Compound  Space group  Functional  Calculated lowest direct bandgap [eV]
Bi7RuO8(NO3)8  Cm  HSE06  2.82